Computed values

Formula, Symmetry, Case, Functional, Remark, Result
Au1 Cl2 I1 Na1 Rb3, Pm, [100]–[010] shear strain: +1.5%, PET-OMAD-S (machine-learned potential), -, strain energy per atom 0.153 meV per atom; shear stress 0.091 GPa
Ba1 Cd1 O1 Po1, P63mc, (10-10) plane strained biaxially by +2.25%, PET-MAD-S 1.6 (machine-learned potential), -, strain energy per atom 5.902 meV per atom; average in-plane stress (tensile positive) 1.403 GPa
Ca2 La1 O6 Ta1, C2/m, [100]–[010] shear strain: +3.38%, r2SCAN+D3(BJ)+SOC, -, strain energy per atom 0.848 meV per atom; shear stress 0.569 GPa
As1 Ga2 Sb1, Cm, "ε_[100] = +1.5%, uniaxial", r2SCAN, -, strain energy per atom 2.054 meV per atom; applied uniaxial stress (σ > 0 for tension) 1.701 GPa
Ge1 Sn1, F-43m, (001) plane strained biaxially by +3%, HSE06, -, strain energy per atom 14.57 meV per atom; average in-plane stress (tensile positive) 2.632 GPa
Ag3 Ti1, P63/mmc, (0001) plane strained biaxially by -1%, HSE03, doubtful, strain energy per atom 2.123 meV per atom; average in-plane stress (tensile positive) -1.897 GPa
Pb3 S4 Se2 Sn3, P3m1, "ε_[0001] = +2%, uniaxial", PET-OMat-S (machine-learned potential), -, strain energy per atom 1.338 meV per atom; applied uniaxial stress (σ > 0 for tension) 0.546 GPa
Al3 Co2 Ni1, C2/m, (001) plane strained biaxially by -1.5%, PET-OMat-S (machine-learned potential), -, strain energy per atom 3.866 meV per atom; average in-plane stress (tensile positive) -3.440 GPa
Al2 As3 P1 Sr3, C2, "ε_[100] = -2.4%, uniaxial", PET-OMat-S (machine-learned potential), -, strain energy per atom 3.503 meV per atom; applied uniaxial stress (σ > 0 for tension) -1.714 GPa
Bi1 Cs1 F6 Zn1, P312, (10-10) plane strained biaxially by -1%, MACE-MPA-0 (machine-learned potential), -, strain energy per atom 0.392 meV per atom; average in-plane stress (tensile positive) -0.276 GPa
C1 Ge1 Si3 Sn5, Cm, (001) plane strained biaxially by -4.5%, PET-OMat-S (machine-learned potential), -, strain energy per atom 35.11 meV per atom; average in-plane stress (tensile positive) -5.046 GPa
Be4 Cs1 P3, P4/mmm, "ε_[100] = +2%, uniaxial", LAK, -, strain energy per atom 3.266 meV per atom; applied uniaxial stress (σ > 0 for tension) 2.989 GPa
Br1 F4 I3 Rb4, Amm2, "ε_[001] = +1.5%, uniaxial", r2SCAN+D3(BJ)-ATM, -, strain energy per atom 1.060 meV per atom; applied uniaxial stress (σ > 0 for tension) 0.765 GPa
bromellite (BeO), -, "uniaxially strained by +3.6% along [1-100], zero transverse strain", SevenNet-0 (machine-learned potential), -, strain energy per atom 10.58 meV per atom; applied uniaxial stress (σ > 0 for tension) 13.06 GPa
3R β-CuCNS, -, "uniaxially strained by +2% along [11-20], zero transverse strain", PBEsol, -, strain energy per atom 1.257 meV per atom; applied uniaxial stress (σ > 0 for tension) 1.193 GPa
Ba2 O6 Pb1 Sn1, C2/m, "ε_[100] = -2%, uniaxial", PBEsol+D3(BJ), -, strain energy per atom 3.340 meV per atom; applied uniaxial stress (σ > 0 for tension) -3.611 GPa